Computed values

| crystal | space group | system | functional | mean specific surface energy [J m⁻²] | tensile surface stress averaged over both faces and all in-plane directions [N/m] |
|---|---|---|---|---|---|
| (101) ZrCo2Si2 surface | I4/mmm, No. 139 | outermost layer Co, subsurface Si and, on the other side, outermost layer Zr, subsurface Co | DFT (r2SCAN) | 2.77 | 1.1 |
| PuCo2Si2 | I4/mmm | (001) surface, ending in Pu over Si and, on the other side, ending in Si over 2 Co | DFT (r2SCAN) | 1.82 | -0.4 |
| (112) Ba2Ca2BiSbS surface | I4mm, No. 107 | outermost layer a half-occupied layer of Ca, subsurface Ba and Sb and, on the other side, outermost layer a half-occupied layer of Ca, subsurface Ba and Bi | r2SCAN+rVV10 | 0.68 | 0.5 |
| (110) Sc5Rh2In4 surface | Pbam, No. 55 | outermost layer Rh, subsurface Sc and, on the other side, outermost layer In, subsurface In and In | DFT (r2SCAN) | 1.41 | 1.0 |